DFT results

[revPBE] (0 1 0) monoclinic ZrO2 surface (space group P2_1/c, no. 14), 7.9 Å film (remark: doubtful: it includes the strain energy of another functional's geometry): surface energy = 2.2 J m-2; vs experimental value: ZrO2 (monoclinic, P21/c): mean surface energy = 3.4 J/m² (surface enthalpy, anhydrous surface, averaged over facets, calorimetry on nanoparticles)
[DFT-PBE] (0 1 0) orthorhombic MoGe2 surface, 7.0 Å film: surface energy = 1.7 J m-2
[DFT-PBE] (11-20) MgZn3S2Se2 surface (space group P3m1, no. 156), 8.0 Å film: surface energy = 0.3 J m-2
[DFT (LDA)] (0 1 0) TiNbO4 surface (space group Cmmm, no. 65), 6.7 Å film: surface energy = 0.8 J m-2